| crystal | symmetry | theory | result |
|---|---|---|---|
| NaZn13-type BaCu13 | - | DFT (r2SCAN) | field gradient Vzz (Ba) 0.00 ×10²¹ V/m² |
| C19H17BrO2 | P-1, No. 2 | r²SCAN+rVV10 | field gradient Vzz (Br) 74.1 ×10²¹ V/m²; field gradient's asymmetry (Br) 0.14; quadrupole coupling size (Br) 553 MHz; highest NQR line (Br) 277 MHz |
| Cu3MgScSe4 | P-43m, No. 215 | DFT (r2SCAN) | field gradient Vzz (Se) -5.63 ×10²¹ V/m²; field gradient's asymmetry (Se) 0.00 |
| Li2AgP2O7 | C2/c, No. 15 | DFT (r2SCAN) | field gradient Vzz (Li) -0.07 ×10²¹ V/m²; field gradient's asymmetry (Li) 0.69; quadrupole coupling size (Li) 0.067 MHz; highest NQR line (Li) 0.036 MHz; field gradient Vzz (Ag) 1.80 ×10²¹ V/m²; field gradient's asymmetry (Ag) 0.10 |
| CaLaCu10 | Pmmm | DFT (r2SCAN) | field gradient Vzz (Ca) 2.91 ×10²¹ V/m²; field gradient's asymmetry (Ca) 0.08; quadrupole coupling size (Ca) 2.87 MHz; highest NQR line (Ca) 0.615 MHz; field gradient Vzz (La) 10.3 ×10²¹ V/m²; field gradient's asymmetry (La) 0.04 |
| La2CuAu3Si4 | P-4m2, No. 115 | DFT (r2SCAN) | field gradient Vzz (La) 4.70 ×10²¹ V/m²; field gradient's asymmetry (La) 0.06; quadrupole coupling size (La) 23.4 MHz; highest NQR line (La) 5.02 MHz; field gradient Vzz (Cu) -2.49 ×10²¹ V/m²; field gradient's asymmetry (Cu) 0.00 |
| Co2NiP | I-4, No. 82 | DFT (r2SCAN) | field gradient Vzz (Ni) 2.59 ×10²¹ V/m²; field gradient's asymmetry (Ni) 0.82; quadrupole coupling size (Ni) 10.2 MHz; highest NQR line (Ni) 5.62 MHz; field gradient Vzz (P) 1.73 ×10²¹ V/m²; field gradient's asymmetry (P) 0.33 |
| Mg2IrP | Amm2, No. 38 | DFT (r2SCAN) | field gradient Vzz (P) -1.25 ×10²¹ V/m²; field gradient's asymmetry (P) 0.58 |
| CdBiSb | C2/m | r²SCAN+rVV10 | field gradient Vzz (Sb) 3.51 ×10²¹ V/m²; field gradient's asymmetry (Sb) 0.92; quadrupole coupling size (Sb) 46.1 MHz; highest NQR line (Sb) 12.4 MHz |
| Pd5Bi2Se2 | C2/m, No. 12 | DFT (r2SCAN) | field gradient Vzz (Bi) 17.8 ×10²¹ V/m²; field gradient's asymmetry (Bi) 0.00; quadrupole coupling size (Bi) 182 MHz; highest NQR line (Bi) 30.3 MHz; field gradient Vzz (Se) 11.0 ×10²¹ V/m²; field gradient's asymmetry (Se) 0.08 |
| BaAsSe3 | Pna2_1, No. 33 | r²SCAN+rVV10 | field gradient Vzz (Ba) -4.80 ×10²¹ V/m²; field gradient's asymmetry (Ba) 0.35; quadrupole coupling size (Ba) 27.4 MHz; highest NQR line (Ba) 14.0 MHz; field gradient Vzz (As) 8.10 ×10²¹ V/m²; field gradient's asymmetry (As) 0.77 |
| FrAtCl4 | C2/c, No. 15 | r²SCAN+rVV10 | field gradient Vzz (Fr) 10.8 ×10²¹ V/m²; field gradient's asymmetry (Fr) 0.57; field gradient Vzz (At) -397 ×10²¹ V/m²; field gradient's asymmetry (At) 0.02 |
| CoNi3Ge4 | Pm | DFT (r2SCAN) | field gradient Vzz (Co) -1.02 ×10²¹ V/m²; field gradient's asymmetry (Co) 0.73; quadrupole coupling size (Co) 10.4 MHz; highest NQR line (Co) 2.09 MHz |
| MoRhIr2 | Amm2, No. 38 | DFT (r2SCAN) | field gradient Vzz (Rh) -1.45 ×10²¹ V/m²; field gradient's asymmetry (Rh) 0.52 |
| BiCm3Sn4O14 | R-3m, No. 166 | DFT (r2SCAN) | field gradient Vzz (Bi) -24.8 ×10²¹ V/m²; field gradient's asymmetry (Bi) 0.00; quadrupole coupling size (Bi) 253 MHz; highest NQR line (Bi) 42.1 MHz |
| CoPtCrO6 | C2/c | r²SCAN+U | field gradient Vzz (Co) 15.2 ×10²¹ V/m²; field gradient's asymmetry (Co) 0.13; quadrupole coupling size (Co) 155 MHz; highest NQR line (Co) 33.1 MHz; field gradient Vzz (Cr) 3.87 ×10²¹ V/m²; field gradient's asymmetry (Cr) 0.04 |
| CsSc(SO4)2 | P-3m1, No. 164 | DFT (r2SCAN) | field gradient Vzz (Cs) 3.49 ×10²¹ V/m²; field gradient's asymmetry (Cs) 0.00; quadrupole coupling size (Cs) 0.289 MHz; highest NQR line (Cs) 0.062 MHz; field gradient Vzz (Sc) 0.49 ×10²¹ V/m²; field gradient's asymmetry (Sc) 0.00 |
| YSc3C2Se2 | P3m1, No. 156 | DFT (r2SCAN) | field gradient Vzz (Y) 0.02 ×10²¹ V/m² |
| Pd3Cu2As | Cmmm | DFT (r2SCAN) | field gradient Vzz (As) 5.27 ×10²¹ V/m²; field gradient's asymmetry (As) 0.08; quadrupole coupling size (As) 39.7 MHz; highest NQR line (As) 19.8 MHz |
| Ti5MoGa2 | P-4m2, No. 115 | DFT (r2SCAN) | field gradient Vzz (Mo) 16.2 ×10²¹ V/m²; field gradient's asymmetry (Mo) 0.00; quadrupole coupling size (Mo) 8.60 MHz; highest NQR line (Mo) 2.58 MHz; field gradient Vzz (Ga) 0.96 ×10²¹ V/m²; field gradient's asymmetry (Ga) 0.42 |
| MgZrO3 | R-3, No. 148 | DFT (r2SCAN) | field gradient Vzz (Mg) 0.51 ×10²¹ V/m²; field gradient's asymmetry (Mg) 0.00; quadrupole coupling size (Mg) 2.43 MHz; highest NQR line (Mg) 0.729 MHz; field gradient Vzz (Zr) 7.85 ×10²¹ V/m²; field gradient's asymmetry (Zr) 0.00 |
| Pd2Ag2Zn | I4/mmm, No. 139 | DFT (r2SCAN) | field gradient Vzz (Pd) 2.36 ×10²¹ V/m²; field gradient's asymmetry (Pd) 0.00; quadrupole coupling size (Pd) 37.6 MHz; highest NQR line (Pd) 11.3 MHz; field gradient Vzz (Ag) -0.36 ×10²¹ V/m²; field gradient's asymmetry (Ag) 0.00 |
| NiRhAsO6 | P-31c, No. 163 | r²SCAN+U | field gradient Vzz (Ni) -0.69 ×10²¹ V/m²; field gradient's asymmetry (Ni) 0.00; quadrupole coupling size (Ni) 2.72 MHz; highest NQR line (Ni) 1.36 MHz; field gradient Vzz (Rh) -0.14 ×10²¹ V/m²; field gradient's asymmetry (Rh) 0.00 |
| SrScPt2In | I-4m2, No. 119 | DFT (r2SCAN) | field gradient Vzz (Sr) 7.46 ×10²¹ V/m²; field gradient's asymmetry (Sr) 0.00; quadrupole coupling size (Sr) 55.0 MHz; highest NQR line (Sr) 9.17 MHz; field gradient Vzz (Sc) 2.15 ×10²¹ V/m²; field gradient's asymmetry (Sc) 0.00 |
| YRuBN | P4/nmm, No. 129 | DFT (r2SCAN) | field gradient Vzz (Y) -8.62 ×10²¹ V/m²; field gradient's asymmetry (Y) 0.00; field gradient Vzz (Ru) 5.92 ×10²¹ V/m²; field gradient's asymmetry (Ru) 0.00; quadrupole coupling size (Ru) 65.8 MHz; highest NQR line (Ru) 19.7 MHz |
| Sc3MnRh4 | R-3m, No. 166 | DFT (r2SCAN) | field gradient Vzz (Mn) -0.26 ×10²¹ V/m²; field gradient's asymmetry (Mn) 0.00; quadrupole coupling size (Mn) 2.10 MHz; highest NQR line (Mn) 0.629 MHz |
| CH5ClNO3PZn | P2_1/c, No. 14 | r²SCAN+rVV10 | field gradient Vzz (N) 2.27 ×10²¹ V/m²; field gradient's asymmetry (N) 0.43; quadrupole coupling size (N) 1.12 MHz; highest NQR line (N) 0.961 MHz; field gradient Vzz (Zn) 2.10 ×10²¹ V/m²; field gradient's asymmetry (Zn) 0.80 |
| BaW4O12 | Im-3m, No. 229 | r²SCAN+U | field gradient Vzz (Ba) 0.00 ×10²¹ V/m²; field gradient Vzz (W) -4.95 ×10²¹ V/m²; field gradient's asymmetry (W) 0.00; field gradient Vzz (O) 3.78 ×10²¹ V/m²; field gradient's asymmetry (O) 0.32; quadrupole coupling size (O) 2.34 MHz |
| Y2PdTe | R-3m | r²SCAN+rVV10 | field gradient Vzz (Te) 5.38 ×10²¹ V/m²; field gradient's asymmetry (Te) 0.00 |
| C4H18B10N2 | C2/c, No. 15 | r²SCAN+rVV10 | field gradient Vzz (N) -2.42 ×10²¹ V/m²; field gradient's asymmetry (N) 0.19; quadrupole coupling size (N) 1.20 MHz; highest NQR line (N) 0.955 MHz |
| Sr2CuGa3 | Fmmm, No. 69 | DFT (r2SCAN) | field gradient Vzz (Cu) 7.89 ×10²¹ V/m²; field gradient's asymmetry (Cu) 0.02; quadrupole coupling size (Cu) 42.0 MHz; highest NQR line (Cu) 21.0 MHz |
| RbPaGeO5 | C2/c, No. 15 | DFT (r2SCAN) | field gradient Vzz (Ge) -1.57 ×10²¹ V/m²; field gradient's asymmetry (Ge) 0.54; quadrupole coupling size (Ge) 7.44 MHz; highest NQR line (Ge) 1.21 MHz |